Simulation summary

Task: estimate the DFT-HSE06 result for InSbTe₃ (space group R-3m, no. 166).
Answer: computed band gap 0.24 eV

Task: estimate the DFT-HSE06 result for thallium arsenic selenide (Tl₃AsSe₃) (space group R3m, no. 160).
Answer: computed band gap 1.02 eV
Experimentally, it has a band gap of 1.3 eV.